Calculated properties

Crystal	Space group	System	Theory	Remark	Result
monoclinic hafnia	-	Si-W pair (Si_Hf–W_Hf), 0 charge state, S = 1, near-C1 symmetry	PBEsol on HSE06 geometries	-	total hafnium spin population 0.10 electrons; total oxygen spin population 0.49 electrons; total silicon spin population 0.01 electrons; total tungsten spin population 1.39 electrons
Co(PF3)3 adsorbed on Co(0001)	-	-	rev-vdW-DF2	a bond is so stretched that an adsorbate may be little more than its pieces; a ligand is bound by another atom than usual; some starts fell apart, so it may be short-lived	d_min(Co_ads-Co_surf) 2.22 Å; d_min(P–Co), adsorbate P to surface Co 2.05 Å; d_max(F-P) within the adsorbate 1.67 Å; Co–F bond distance in the adsorbate 2.21 Å
cubic Al3InAs4	P-43m	As-site Bi (Bi_As), alloy with ordered site occupancies	r2SCAN with HSE06 band edges	a charge may not be stable	highest stable charge q 1 e; lower end of the stable charge-state range 0.00 e
polar orthorhombic (Pca21) Hf0.5Zr0.5O2 with Zn on 3.12% of the cation sites and compensating vacancies on 1.56% of the O sites	-	(001) layer under equibiaxial strain of 0%, one Zr16Hf15ZnO63 special quasi-random cell, domain-wall-free switching through Pbcm with oxygen displaced across the cation layers	r²SCAN	not checked against measurements	transition-state energy for polarization switching, relative to the initial polar state 155.4 meV per formula unit; ΔE(reversed − initial), same dopant site occupancy 0.8 meV per formula unit; Ps along c (ΔP/2) 67.8 μC cm⁻²
diffusion of the pair of substitutional S and a vacancy on Si sites along the coincidence interface of C54 TiSi2(001) with Si-terminated 3C-SiC(111)	-	3 surface cells matched to 7, twisted by 10.7°, SiC under 1.6% and 1% strain, shortest axis taken as a and longest as c	r²SCAN	this method missed its lab check; an idealized interface	migration activation energy Ea,m parallel to [110] 2.41 eV; Em (in-plane, ⊥ [110]) 2.41 eV; migration barrier along the easiest direction, referenced to bulk 1.52 eV; migration barrier in the easiest direction minus the bulk's, plus the segregation energy -0.98 eV
β-Si3N4(0001) surface with 6.0 NH2 and 6.0 NH groups per nm²	-	surface N atom (bonded to H and Si, and to Sb of the adsorbate; accepting an H bond from N, donating an H bond to N; level with the adsorbate-free surface's top heavy atom) beside the adsorbed product of the step N-H* + Sb(NMe2)3 → N-Sb(NMe2)2* + HNMe2, 0.67 nm⁻² coverage	r2SCAN on r2SCAN+rVV10 geometries	the product may have lower forms	Q_Bader of N (ground state) -1.75 e
SiH3N(CH3)2 adsorbed on Si-terminated PtSi(011) (axes b < a < c) precovered with 6.3 Cl per nm²	-	1.58 nm² surface supercell	RPBE//rev-vdW-DF2	the same calculation in rev-vdW-DF2 missed its lab check on clean surfaces; it binds differently on the clean surface	weakening of adsorption relative to the clean surface (positive if weaker) 0.61 eV
HCN* → CN* + H* step on an Ir(111) surface pre-dosed with 6.8 CN per nm²	-	1.03 nm² surface supercell	harmonic transition-state theory on optB88-vdW//rev-vdW-DF2	the same calculation in rev-vdW-DF2 missed its lab check on clean surfaces' barriers; the barrier may be too high, as the path starts above the reactants' lowest state; the layer rearranges into a higher form than its reference, and a lower one may exist; the search may have missed a lower arrangement of the layer	log10 of the rate constant of the forward reaction in s⁻¹ at 200 °C -5.5; log10 of the rate constant of the forward reaction in s⁻¹ at 300 °C -2.2; log10 of the rate constant of the forward reaction in s⁻¹ at 400 °C 0.1; log10 of the reactive sticking probability at 300 °C, assuming no blocking by the layer -5.8
dissociation step O2(a) → 2 O(a) over Rh(211) with an adlayer of 2.8 CH2CHCH2 per nm²	-	1.07 nm² surface supercell	harmonic transition-state theory on optB88-vdW//rev-vdW-DF2	the same calculation in rev-vdW-DF2 missed its lab check on clean surfaces' barriers; any barrier to entering the layer is left out	log10 of the reactive sticking probability at 300 °C, assuming no blocking by the layer 0.0
3-layer stack of α-In2Se3-type Ga2Se3 (fourfold side down) in AbBcA BcCaB CaAbC stacking	-	stacking written from the bottom layer up, anion sites capitalized	optB86b-vdW	not checked against measurements; rough, as the gap is nearly or fully closed	VB edge position relative to E_vac on the upper side -6.144 eV; energy of the conduction band bottom with the top-side vacuum level set to zero -6.267 eV
amorphous Ga-Zn oxide (Ga:Zn = 5:1)	-	Ga atom (bonded to 5 O at 1.85 to 2.22 Å), defect-free, quenched sample 5	LAK on r2SCAN geometries	such values missed their lab check; a learned potential made the glass	C_Q (e²qQ/h) of ⁷¹Ga 22.7 MHz
bare Si(111) reconstructed 2×2 with adatoms and rest atoms	-	surface Si atom (bonded to 4 Si; 1.0 Å below the adsorbate-free surface's top heavy atom) beside reacted AlMe2Cl (split into CH3AlCl (on Si) and CH3 (on Si)), 0.65 nm⁻² coverage	PBEsol ΔSCF on r2SCAN+rVV10 geometries	its lab check passed, but had no case like this; the real surface's full reconstruction is left out; other products may be lower	Si 2p3/2 BE (vs. E_vac of the adsorbate-free surface, one-point calibration to experiment) 104.61 eV; Si 2p3/2 chemical shift referenced to the substrate's own Si 2p3/2 line 0.39 eV
cubic platinum dialuminide	Fm-3m	anti-site disordering, degree of long-range order η = 0.00, 1 for perfect order, 0 for a random alloy	GGA-PBEsol	the lattice partly rebuilt itself on relaxing; a cell changed shape, which a film might not allow	Fermi-level DOS per atom 0.29 states/(eV atom); energy per atom relative to the perfect crystal 0.234 eV/atom
clean C54-TiSi2(001)	-	F atom (bonded to Si) of intact adsorbed SiF2, 0.64 nm⁻² coverage	RPBE ΔSCF on r2SCAN+rVV10 geometries	its lab check passed, but had no case like this; the thin slab distorts; the surface is metastable, as it has a lower form; a bond of the surface opens	F 1s binding energy (referenced to the Fermi level, calibrated to one measured line) 685.90 eV
fluorinated α-phase Al2O3(0001) with 10.2 F per square nanometre	-	reaction Al(CH3CN)* + CH3CN(g) → Al(CH3CN)2* at a top Al atom (originally bonded to 3 F and 3 O), with surface reconstruction, 1.37 nm² surface cell	RPBE//r2SCAN+rVV10	not checked against measurements; a state may be metastable; the surface has many rebuilt forms, and lower ones may exist	reaction energy of the ligand uptake step -0.19 eV
CH3 adsorbed on Ru(10-15) precovered with 8.9 O per nm²	-	1.35 nm² cell	rev-vdW-DF2	this method missed its lab check on clean surfaces; the layer rearranges into a higher form than its reference, and a lower one may exist; the search may have missed a lower arrangement of the layer	Ead (negative = bound) -2.03 eV; weakening of adsorption relative to the clean surface (positive if weaker) 0.60 eV
a single Mn adatom on monolayer WS2 under 1.5% of biaxial tension	-	-	GGA-PBEsol	the same calculation in r2SCAN+rVV10 missed its lab check on barriers; a closer site of lower spin may have been missed; functionals disagree on its spin	Ea for hopping along the fast-diffusion direction 0.386 eV
monoclinic (P21/c) Hf0.5Zr0.5O2 with Ge on 3.12% of the cation sites and Ce on 3.12% of the cation sites	-	stress-free, one quasi-random Hf15Zr15GeCeO64 cell	r2SCAN+rVV10	-	effective coordination number around Ge 5.6; average bond length lav of Ge 1.931 Å; effective coordination number around Hf 6.7; average bond length lav of Hf 2.127 Å; effective coordination number around Zr 6.6; average bond length lav of Zr 2.135 Å
adatom of Al on free-standing puckered monolayer SnS	-	-	HSE	such values missed their lab check	E(+2/+1) - E_VBM 0.24 eV; E_CBM - E(+2/+1) 1.99 eV; vacuum-aligned ε(+2/+1) -4.97 eV; E(+1/−1) - E_VBM 1.63 eV; E_CBM - E(+1/−1) 0.60 eV; vacuum-aligned ε(+1/-1) -3.58 eV
Ge(001)–GeO2 interface	-	interstitial H (charge -1; 2.6 Å into the amorphous GeO2 from the interface; nearest its centre are H at 0.0 Å, O at 1.0 Å and O at 2.3 Å) in a stack	PBEsol on HSE06 geometries	atoms' shifts narrowly missed their lab check; one small model of the interface; atoms move off their sites; the H stays a proton, with its electrons on the stack's own atoms	initial-state Ge 2p binding energy shift due to the defect, for a single atom 3.2 Å from the defect centre -0.03 eV; initial-state O 1s binding energy shift due to the defect, for a single atom 3.3 Å from the defect centre -0.16 eV; initial-state O 1s binding energy shift due to the defect, for a single atom 3.4 Å from the defect centre -0.29 eV; initial-state Ge 2p core-level shift (CLS) in binding energy due to the defect for a single atom at 3.5 Å from its centre (3rd highest in value of 3 inequivalent sites there) -0.16 eV; defect-induced initial-state Ge 2p binding-energy shift for one atom 3.5 Å from the defect center (2nd highest value among 3 site types at that distance) 0.01 eV; initial-state Ge 2p core-electron binding energy shift (ΔCEBE) induced by the defect on one atom lying 3.5 Å from its centre, the highest in value of 3 classes at that radius 0.12 eV
gaseous SiCl2(NHMe2)	-	name: dichloro(dimethylamine)silicon	G0W0@ωB97X-D3(BJ)//ωB97X-D3(BJ)	-	vertical ionization energy from occupied level 7 (counted from the HOMO, degenerate levels as one) 12.8 eV; vertical ionization energy from occupied level 8 (counted from the HOMO, degenerate levels as one) 14.7 eV; vertical ionization energy from occupied level 9 (counted from the HOMO, degenerate levels as one) 15.4 eV; vertical ionization energy from occupied level 10 (counted from the HOMO, degenerate levels as one) 15.6 eV; vertical ionization energy from occupied level 11 (counted from the HOMO, degenerate levels as one) 16.7 eV; vertical ionization energy from occupied level 12 (counted from the HOMO, degenerate levels as one) 17.8 eV
the reaction CH3CCHC(CH2)O* → CH3CCHCCH2* + O* on Al/Cu-terminated θ-CuAl2(101)	-	-	rev-vdW-DF2	this method missed its lab check	barrier height from the adsorbed reactant to the transition state 0.46 eV
gas-phase dissociative ionization e⁻ + ZrCp(NH2)2 → ZrCp(NH2)⁺ + NH2 + 2 e⁻	-	-	CCSD(T)//ωB97X-D3(BJ)	not checked against measurements	thermochemical threshold at 0 K 10.19 eV
Si-precovered Mo(321) (5.4 Si per nm²) with adsorbed MoO2I2	-	1.11 nm² surface supercell	rev-vdW-DF2	it may split as it lands	d_min(Mo_ads-Mo_surf) 2.55 Å; d_min(Mo–Si), adsorbate Mo to surface Si 2.89 Å; d_min(I–Mo), adsorbate I to surface Mo 2.85 Å; d_min(O–Si), adsorbate O to surface Si 1.68 Å; d_min(O–Mo), adsorbate O to surface Mo 2.18 Å; d_max(Mo-I) within the adsorbate 2.83 Å
F on O's site in amorphous In-Zn oxide (In:Zn = 1:3)	-	at an O site originally bonded to Zn at 1.93 Å, Zn at 1.96 Å, In at 2.17 Å, Zn at 2.19 Å	HISS	a learned potential made the glass; not checked against measurements; one site in one model	Fermi level, counted upwards from the conduction band minimum, at which the ion takes two electrons and parts into a neutral O vacancy and a distant ion (charge +1) 0.76 eV
cubic ruthenium aluminide	Pm-3m	vacancy-mediated migration of Ir, occupying the Al lattice site, associated with a missing Al atom	r²SCAN	-	Bader charge on Ir at the saddle point -0.47 e; μ(Ir) at the transition state 0.87 μB; transition-state relaxation volume 3.8 Å^3; minimum Ir-Ru distance at the transition state 2.54 Å; minimum Ir-Al distance at the transition state 2.97 Å
O vacancy near the interface of an amorphous SiO2 layer on a MoS2 monolayer	-	4.5 Å into the amorphous SiO2 from interface 1, total charge 0, reaction: Si-Si + a free H atom → Si• + H-Si, or a bridge of H	HISS + transition-state theory with a kT/h prefactor	one path at one site in one model; may include a change elsewhere in the stack; not checked against measurements	log10(k_rev/s⁻¹) with zero-point energy correction at 125 °C 4.6; log10(k_rev/s⁻¹) with zero-point energy correction at 400 °C 8.2
dissociation of adsorbed MoF into adsorbed Mo and F on Si-terminated Mo3Si(110) precovered with 14.8 Si per nm²	-	1.35 nm² surface supercell	r2SCAN+rVV10//rev-vdW-DF2	this method puts whole depositions too far uphill; the surface itself rearranges; the layer rearranges into a higher form than its reference, and a lower one may exist; an adsorbed state may be short-lived; the layer has a lower arrangement that the search missed	reaction energy relative to isolated adsorbed species, without coadsorbate interactions 0.28 eV
monoclinic ZrO2	P21/c	Ir on Zr's site, net spin 1 μB at charge 0 and 0 μB at charge -1	HISS	the host also self-traps holes; such values missed their lab check	vertical emission energy for radiative capture of a hole by the defect in charge state -1 2.21 eV; Franck-Condon photoionization energy for hole release from charge 0 3.99 eV
zinc-blende gallium arsenide	-	Ag interstitial defect (Ag_i), charge +1, atom: As with 4 Ga at 2.46 to 2.54 Å and 1 Ag at 2.88 Å, 2.9 Å from the defect	r2SCAN ΔSCF	such values missed their lab check; one k-point can split like atoms by about 0.3 eV	As 3d core-level shift (CLS) referenced to the ideal bulk crystal 0.25 eV; As 3d initial-state CLS vs. defect-free bulk 0.33 eV; final-state term of the As 3d CLS (referenced to the defect-free bulk) -0.08 eV
bare Ti(0001)	-	ordered monolayer of the carboxylic acid C11H5F17O2 (R-COOH → RCOO* + ½ H2, R = 1H,1H,2H,2H-perfluorodecyl), 2.25 molecules per nm², 1 per cell	BEEF-vdW on rev-vdW-DF2 geometries	not checked against measurements; r2SCAN+rVV10's magnetism here may be an artefact	work function of the surface without the monolayer 4.53 eV
polar orthorhombic (Pca21) HfO2 with Gd on 6.25% of the cation sites and compensating vacancies on 1.56% of the O sites	-	uniform switching through the tetragonal structure, (111) film, ε_biax = -3%, one quasirandom Hf30Gd2O63 cell	r2SCAN+rVV10	-	mean anion travel with respect to the cation sublattice 0.553 Å; effective charge per anion over the polarisation reversal path -1.96 e